| formula | space group | functional | net magnetization [Bohr magnetons per atom] |
|---|---|---|---|
| FeRh2In | P4/mmm | DFT-LDA | 1.0 |